formula	space group	system	method	remark	surface energy γ [J m-2]
orthorhombic lithium metasilicate(110) surface	Cmc2₁, No. 36	4.7-Å-thick slab	PBEsol+D3	doubtful: it includes the strain energy of another functional's geometry	1.22
monoclinic mercury antimonide HgSb₄(001) surface	P2₁/c, No. 14	19.1-Å-thick slab	SCAN	doubtful: it includes the strain energy of another functional's geometry	0.44